Simulation summary

When tetragonal Ni1 O6 Rh1 Sr2 [I4/m] is calculated with r²SCAN+U, the VB1–VB2 splitting in the spin channel of the VBM is 0.00 eV.
We ran r²SCAN+U on monoclinic As4 Ca3 Ni3 O16 [P2₁/c] and found that its VB1–VB2 splitting in the spin channel of the VBM is 0.00 eV.